{"compound": "Ca5Al2", "space_group": "Ibam", "method": "r²SCAN", "calculated energy gap [eV]": 0.00}
{"compound": "MgBe4N3", "space_group": "P-3m1", "method": "HSE", "calculated energy gap [eV]": 0.40}
{"compound": "orthorhombic Bi2S3", "method": "HSE", "calculated energy gap [eV]": 1.98, "expt.": "band gap 1.25 eV (orthorhombic)"}
{"compound": "wurtz-stannite Li2CdSnS4", "method": "HSE06+D3", "calculated energy gap [eV]": 3.20, "expt.": "optical gap 3.26 eV (diffuse-reflectance spectroscopy)"}